First-principles data

r²SCAN molecular dynamics predicts that a recoiling Si atom in Si₃N₄ (β-Si₃N₄ structure, PKA coordinated by 4 N, 182-atom supercell, 0 K, recoil direction [-0.23 -0.31 0.54 1], 41° from the direction to a bonded neighbor, impact parameter 0.8 Å with the N atom 3.8 Å ahead, single trajectory at a PKA energy of 56.3 eV) has a number of surviving N vacancies of 0.00, a number of surviving Si vacancies of 1, a final count of defect atoms (interstitials + shifted atoms + antisites) of 2, a N_repl (same-species replacements) of 1 and a final PKA displacement of 3.9 Å.